r²SCAN on HSE06 geometries run on theta-Al2O3, Mg–F complex (Mg_{Al}–F_{O}), charge +1, spin 1/2, on the O site with 3 Al at a mean 1.83 Å and the Al site with 6 O at a mean 1.93 Å, about C1 symmetry, nucleus: Al with 4 O at 1.73 to 1.83 Å, 1.83 Å from the atom with the most spin (remark: HSE06, which gave the structure, may spread the hole too far) finished: quadrupole coupling constant CQ(²⁷Al) = 8.90 MHz, Voronoi spin population of the atom = -0.004 electrons
r²SCAN on HSE06 geometries run on AlN, Hf–C complex (Hf_{Al}–C_{N}), charge +1, spin 1/2, about C3v symmetry, nucleus: Al with 4 N at 1.89 to 1.90 Å, 2.87 Å from the atom with the most spin finished: quadrupole coupling constant CQ(²⁷Al) = 1.81 MHz, Voronoi spin population of the atom = -0.002 electrons